Simulation summary

compound & case & functional & thermochemical reaction threshold ΔE(0 K) [eV] \\
\hline
gas-phase dissociative ionization e⁻ + Hacac → CH3CCHC(O)CH3⁺ + OH + 2 e⁻ & parent molecule: acetylacetone (enol) & PBE0-D3(BJ)//ωB97X-D3(BJ) & 12.61 \\